Computed values

Within HSE06 on r²SCAN geometries, an O atom (bonded to 3 In; 2.90 Å from the defect) (the lower in coupling of 2 such) at interstitial H (charge -1; as H on metal; nearest metals In at 1.8 Å, In at 2.2 Å, In at 2.8 Å, Ga at 3.6 Å and In at 3.6 Å) in amorphous 3:1:1 indium-gallium-zinc oxide (remark: such values missed their lab check; a learned potential made the glass; the structure isn't a minimum in HSE06; usually not the lowest form at this charge; includes a lasting rearrangement of the glass) is found to have a ¹⁷O quadrupole coupling C_Q (eQV_zz/h) of 4.63 MHz. AlMe2(OiPr) adsorbed on Ge(100)-(2×1), with one Cl on each dimer atom (coverage 0.78 per nm², reacted: AlC5H13OCl (with Cl from the surface, on Ge)) was studied in rev-vdW-DF2//r²SCAN+rVV10 (remark: not checked against measurements; counts from the monomer, though the vapour can be largely dimers; other products may be lower), where its reactive adsorption energy from the gas (negative if exothermic) equals -0.75 eV. Within optB88-vdW//rev-vdW-DF2, Si₂H₆ adsorbed on a (211) iridium surface already carrying 1.6 acetylacetonate groups per square nanometer (1.82 nm² cell, acac: acetylacetonate) (remark: the same calculation in rev-vdW-DF2 missed its lab check on clean surfaces; it may split as it lands; the layer has a lower arrangement that the search missed) is found to have an adsorption energy, with more negative values meaning stronger binding of -0.66 eV. Within HSE, Be on Ga's site next to Mg on Ga's site in wurtzite GaN in P63mc (charge -1, spin 1/2, about C1 symmetry, nucleus: Ga with 4 N at 1.94 to 1.96 Å, 3.44 Å from the atom with the most spin) (remark: the sign means little, as η is near 1) is found to have an e²qQ/h for ⁶⁹Ga of -6.11 MHz and an EFG asymmetry parameter η of 0.92. Hafnium on the silicon site complexed with magnesium on the silicon site in quartz (SiO₂) in P3₂21 (charge -1, spin 1/2, about C1 symmetry, nucleus: Hf with 5 O at 1.92 to 2.39 Å, part of the defect, 2.01 Å from the atom with the most spin) was studied in HSE (remark: HSE06, which gave the structure, may spread the hole too far), where its Voronoi atomic spin population ρ equals -0.003 electrons, its s-orbital spin population in the atom's PAW sphere equals -0.001 electrons, its p-projected spin magnetization within the atom's PAW sphere equals 0.002 electrons and its atomic d spin population ρ_d (PAW sphere) equals -0.011 electrons. Within r²SCAN+rVV10, one CO molecule in TiSi₂O₆ glass (at one cell's lowest site, centred 2.5 Å from the nearest atom of the undisturbed glass, closest contact C to Ti 2.41 Å) (remark: not checked against measurements; a learned potential made the glass; bonds of the glass change; counted from a lower form of the glass) is found to have a solution energy (relative to the free gas, negative if bound) of -0.46 eV and a zero-point energy correction to the solution energy of 0.07 eV. gaseous CuCl(NH3) (name: amminechlorocopper) was studied in G0W0@ωB97X-D3(BJ)//ωB97X-D3(BJ) (remark: not checked against measurements), where its vertical ionization energy from occupied level 1 (counted from the HOMO, degenerate levels as one) equals 8.9 eV, its vertical ionization energy from occupied level 2 (counted from the HOMO, degenerate levels as one) equals 9.0 eV, its vertical ionization energy from occupied level 3 (counted from the HOMO, degenerate levels as one) equals 9.9 eV, its vertical ionization energy from occupied level 4 (counted from the HOMO, degenerate levels as one) equals 10.6 eV, its vertical ionization energy from occupied level 5 (counted from the HOMO, degenerate levels as one) equals 11.0 eV and its vertical ionization energy from occupied level 6 (counted from the HOMO, degenerate levels as one) equals 15.0 eV. Within HSE, interstitial hydrogen near the interface between GeO₂ and Ge(001) (0.3 Å into the amorphous GeO2 from interface 1, bonded to 1 O at charge +1, bonded to 1 Ge at charge -1) (remark: one site in one model; one charge is only metastable; includes a wider rearrangement of the stack; the H stays a proton, with its electrons on the stack's own atoms; not converged with the cell's size; this method missed its lab check) is found to have a Fermi energy relative to the Ge VBM at which charge states +1 and 0 are equally stable of 1.20 eV, a (+1/0) charge transition level below the CBM of Ge of -0.54 eV, a thermodynamic charge-state transition energy (+1/0) measured from the valence band top of amorphous GeO₂ of 4.75 eV, a (+1/0) charge transition level below the CBM of amorphous GeO₂ of 0.44 eV, a Fermi energy relative to the Ge VBM at which charge states 0 and -1 are equally stable of -0.09 eV and a (0/-1) charge transition level below the CBM of Ge of 0.75 eV. Within RPBE, Mn substituting for Si at the (211) twin boundary in C11b MoSi2 (one solute atom per 0.85 nm²) (remark: not checked against measurements) is found to have a change in ideal work of separation per segregant atom, Rice-Wang thermodynamic model, segregant remaining at its as-fractured site (negative if embrittling) of 0.50 eV. The reaction In* + F* + Hdmae(g) → In(dmae)* + HF(g) (dmae = 2-dimethylaminoethoxide) at a top In atom (originally bonded to 3 O and 3 F) on F-terminated bixbyite In₂O₃(111) (3.4 F nm⁻²) (1.78 nm² cell) was studied in r²SCAN+rVV10 (remark: not checked against measurements), where its reaction energy of ligand uptake equals -0.72 eV. Within HSE, Pca21-phase Hf₀.₅Zr₀.₅O₂ doped with 6.25% Al and 3.12% Ti (cation-site basis) and containing 1.56% compensating O vacancies (O-site basis) (stress-free, one quasi-random Zr15Hf14Al2TiO63 cell) (remark: not checked against measurements) is found to have a mean electronic dielectric constant of 4.49. N on O's site next to Ti on Hf's site in HfO2 in Pca21 (charge 0, spin 1/2, on the O site with 3 Hf at a mean 2.10 Å, about C1 symmetry, nucleus: O with 2 Hf at 2.04 to 2.14 Å and 1 Ti at 2.07 Å, 2.61 Å from the atom with the most spin) was studied in HSE (remark: this charge is never the stable one; the electron may be partly the host's own), where its p-projected spin magnetization within the atom's PAW sphere equals 0.030 electrons. a regular Ga-O bond near the interface of Al₂O₃ on GaN(0001) (0.1 Å into the amorphous Al2O3 from interface 1, the Ga face, (0001), of GaN against Al2O3, total charge 0, reaction: among the atoms of Ga-O + HF, a step that breaks Ga-O, Al-F, O-H and Al-F and forms Ga-F, O-H, O-Al and O-Al) was studied in r²SCAN+rVV10 + transition-state theory with a kT/h prefactor (remark: one path at one site in one model; a more direct path may be much lower; not checked against measurements), where its order of magnitude, log10(k/s⁻¹), of the forward rate with zero-point vibrational energy correction at 125 °C equals -11.4, its order of magnitude, log10(k/s⁻¹), of the forward rate with zero-point vibrational energy correction at 400 °C equals -1.2, its log10(k_reverse [s⁻¹]) at 125 °C, incl. ZPE equals 5.5 and its log10(k_reverse [s⁻¹]) at 400 °C, incl. ZPE equals 8.8. C on Si's site next to a vacancy of N in beta-Si3N4 in P63/m (on the N site with 3 Si neighbours at a mean 1.74 Å, net spin 1 μB at charge -2 and 0 μB at charge -3, in a metastable form at charge -2) was studied in r²SCAN + one-dimensional multiphonon theory with HSE06 coupling (remark: it has rearranged away from the named sites; the same atoms are lower as another defect; the repulsion is overstated; depends on where the coupling is taken; such values missed their lab check badly, and real capture can be far faster), where its direct nonradiative multiphonon electron capture cross section at T = 300 K, initial charge state -2 equals 3.9e-22 cm². the reaction Cu(acac)2(g) → Cu(s) + 9/2 C(s) + 2 CO2(g) + 7/2 CH4(g) (acac: acetylacetonate) was studied in rev-vdW-DF2 (remark: this method missed its lab check, putting depositions too far uphill), where its reaction energy (electronic) equals -3.47 eV, its Δ_rG at 200 °C, p_i = 1 bar for every gas equals -6.43 eV, its Δ_rG at 300 °C, p_i = 1 bar for every gas equals -6.98 eV and its Δ_rG at 400 °C, p_i = 1 bar for every gas equals -7.52 eV. the gas-phase reaction CrBr → Cr + Br was studied in a collision-limit estimate on CCSD(T)//PBE0-D3(BJ) (remark: not checked against measurements; the program warned about an electronic state), where its upper-limit estimate of log10(k_∞ / s⁻¹) at T = 200 °C equals -21.4, its upper-limit estimate of log10(k_∞ / s⁻¹) at T = 300 °C equals -15.2 and its upper-limit estimate of log10(k_∞ / s⁻¹) at T = 400 °C equals -10.8. Si–Si bond breaking in SiF₃–SiF₃ by the F⁻ ion in aqueous medium, a molecular cluster model of silicon (3 further explicit waters, etchant at 1 mol/L, associative path) was studied in PBE0-D3(BJ)/SMD//B3LYP-D4 (remark: this method missed its lab check; the change with temperature is unreliable), where its per-bond log10 TST rate (rate in s⁻¹) for 1 M etchant at T = 80 °C equals 5.0. Within HISS, carbon on the oxygen site complexed with an oxygen monovacancy in monoclinic Ga₂O₃ (on the O site with 4 Ga neighbours at a mean 2.01 Å and the O site with 3 Ga neighbours at a mean 1.87 Å, net spin 0 μB at charge +2 and 1 μB at charge +1, in a metastable form at charge +1) (remark: one charge is never the lowest (negative U); such values missed their lab check) is found to have a reorganization energy in charge state +2, from the optimized geometry of charge state +1 of 2.47 eV. Within r²SCAN with semicore states, an O atom (bonded to 2 Ga and 1 Zn at 1.83 to 1.99 Å) in amorphous 1:4:1 indium-gallium-zinc oxide (defect-free, quenched sample 6) (remark: such values missed their lab check; a learned potential made the glass) is found to have a ¹⁷O quadrupole coupling C_Q (eQV_zz/h) of 5.70 MHz. Within r²SCAN, an ordered alloy with Ag on 1 of 16 Cu sites in Cu in Fm-3m (neutral Cu15Ag cell of symmetry Im-3m, in tension along [110], other stresses relaxed) is found to have a true stress at 8.8% tensile strain of 4.54 GPa and a true stress at 10% tensile strain of 4.04 GPa. Within PBE0-D4//rev-vdW-DF2, the sublimation Hf2(C6H15NSi)2(NMe2)4(s) → Hf2(C6H15NSi)2(NMe2)4(g) (C6H15NSi has SMILES CC(C)(C)[Si](C)(C)[N-2]) (molecular crystal, space group P21/c, 2 formula units per primitive cell) (remark: the same calculation in rev-vdW-DF2 missed its lab check on differences between like compounds) is found to have a molar sublimation enthalpy Δ_subH_m(298 K) of 121.6 kJ mol⁻¹. Within HSE06 on r²SCAN geometries, an O atom (neighbours In at 2.06 Å (which has 4 O), In at 2.09 Å (6 O), Zn at 2.14 Å (5 O); 3.47 Å from the defect) at an O vacancy with one H 3.0 Å away (charge 0; as H on metal; the missing O was bonded to 1 In, 1 Ga and 1 Zn; the metals nearest to the vacant site are Zn at 1.7 Å, In at 2.1 Å, Ga at 2.5 Å, Zn at 3.2 Å and Zn at 3.5 Å) in melt-quenched amorphous InGaZnO₄ (quench rate 270 K/ps) (remark: a learned potential made the glass; this form is never the stable one in HSE06) is found to have a s-orbital spin population in the atom's PAW sphere of 0.009 electrons and a p-projected spin density integrated over the atomic PAW sphere of 0.119 electrons. Within r²SCAN, a Zn atom (neighbours O at 2.07, 2.08, 2.08 and 2.20 Å; H at 1.83 Å; nearest metal Zn at 3.10 Å; 1.72 Å from the defect) at an O vacancy holding one H (charge 0; as H on metal; the missing O was bonded to 2 Ga and 1 Zn; nearest metals Zn at 1.7 Å, Ga at 2.1 Å, Ga at 2.5 Å, Ga at 3.0 Å and Ga at 3.2 Å) in Ga-Zn-O in the amorphous phase (Ga:Zn at. ratio 2:1) (remark: a learned potential made the glass; it may ionize in a larger cell; this form is never the stable one in HSE06) is found to have a s-orbital spin population in the atom's PAW sphere of 0.022 electrons, a p-projected spin density integrated over the atomic PAW sphere of 0.012 electrons and a n_d↑ − n_d↓ in the atom's PAW sphere of 0.005 electrons. a free-standing (100) film of 8 cation layers cut from tetragonal (P42/nmc) Hf0.5Zr0.5O2 (indexed on a 3.6 × 3.6 × 5.2 Å cell, Hf and Zr in alternate planes, with 3 NH3 taken up on each face per 37 Å² cell) was studied in r²SCAN+rVV10 (remark: not checked against measurements), where its γ_surf (mean of both faces, relative to the crystal and free NH3 at 0 K) equals 0.35 J/m², its excess energy over the bulk monoclinic (P21/c) polymorph and free NH₃ molecules at 0 K equals 195.7 meV per cation and its parent-crystal ΔE vs. bulk monoclinic (P21/c) equals 94.5 meV per cation. Within r²SCAN with a full core hole, an O atom (neighbours Ga at 1.82 Å (which has 4 O), Ga at 1.92 Å (4 O), Zn at 1.99 Å (4 O)) in amorphous 1:3:2 indium-gallium-zinc oxide (defect-free, quenched sample 5, 1 eV broadening, energy scale calibrated to ZnO's measured peak) (remark: such values missed their lab check; a learned potential made the glass) is found to have an O K-edge onset energy (σ = 0.25 Mb) of 532.37 eV, an intensity-weighted mean energy of the O K-edge absorption (528–548 eV) of 538.85 eV, a photon energy of the 1st of 3 absorption maxima at the oxygen K edge of 534.2 eV, an E_peak (O K-edge XAS, 2nd of 3 peaks) of 538.0 eV and an O K-edge photoabsorption peak location (no. 3 of 3) of 541.4 eV. Taᵢ migration in RuSi in Pm3̄m was studied in PBEsol on r²SCAN geometries (remark: not checked against measurements), where its energy of the true interstitial relative to the lowest-energy configuration, in which it occupies a host site equals 1.98 eV. Within transition-state theory on r²SCAN+rVV10, one He atom in amorphous SiOₓ with x = 1.5 (modelled as Si44O66) (at one cell's bottleneck, in a ring of 10 Si and 9 O atoms, centred 2.55 Å from the nearest atom of the undisturbed glass, closest contact He to O 2.58 Å) (remark: not checked against measurements; the glass is a bond-switching model; uncertain by an order of magnitude or more; a real film may be far more permeable) is found to have a log10 of that cell's dilute-gas permeability in mol/(m s Pa) at 25 °C of -13.7, a log10 of that cell's dilute-gas permeability in mol/(m s Pa) at 200 °C of -13.4, a log10 of that cell's dilute-gas permeability in mol/(m s Pa) at 400 °C of -13.2 and a log10 of that cell's dilute-gas permeability in mol/(m s Pa) at 900 °C of -12.9. The reaction Cr* + 3 F* + 3 SiCl4(g) → Cr vacancy + CrCl3(g) + 3 SiFCl3(g) at a top Cr atom (originally bonded to 5 F) on fivefold-coordinated site on CrF₃(011̄2) (1.27 nm² cell) was studied in rev-vdW-DF2//r²SCAN+rVV10 (remark: r2SCAN+rVV10 missed its lab check on which materials etch; includes a rearrangement of the surface; its electronic state is in doubt), where its energy change of the overall reaction per etched atom equals 3.10 eV. Within one-shot HSE06 on r²SCAN+rVV10 orbitals and geometries, a free-standing (110) film of 12 cation layers cut from anatase (I41/amd) TiO2 (with 1 HF taken up on each face per 25 Å² cell) (remark: not checked against measurements; these methods wrongly put other TiO2 phases below rutile) is found to have an E_rel (refs. bulk P42/mnm rutile and free HF, 0 K) of -78.2 meV per cation and a total energy of the uncleaved crystal relative to that of bulk rutile (space group P42/mnm) of -90.5 meV per cation. Within HSE, germanium on the aluminum site complexed with magnesium on the aluminum site in 2H-AlN (charge +1, spin 1/2, about Cs symmetry, nucleus: N with 4 Al at 1.88 to 1.90 Å, 2.9 Å from the atom with the most spin) is found to have a p-projected spin magnetization within the atom's PAW sphere of 0.044 electrons. AlH(CH₃)₂(ad) → Al(CH₃)₂(ad) + H(ad) on Al/Ni-terminated NiAl(110) precovered with PF₃ at 3.2 × 10¹⁴ cm⁻² (0.94 nm² cell) was studied in optB88-vdW//rev-vdW-DF2 (remark: this method puts whole depositions too far uphill), where its ΔE of reaction with adsorbates at infinite separation equals -0.07 eV. Within HSE06-D3(BJ)//r²SCAN+rVV10, the etch step ClF3(g) → ClF2 (near the surface, with no covalent bond to it) + F (on 3 Mo), where the ClF2 is held as an anion (ClF3 breaking its Cl-F bond) on monolayer MoS₂ with one in 16 top-layer S atoms missing (1.40 nm² cell) (remark: its k-points omit Γ, so the gap may be too wide) is found to have a computed band gap of the thin slab before the reaction step, including surface states of 1.68 eV, a vacuum-aligned HOMO level of the starting slab of -6.28 eV, a slab LUMO energy vs. vacuum before the reaction step of -4.60 eV and a computed thin-slab band gap including surface states with the products adsorbed of 1.74 eV.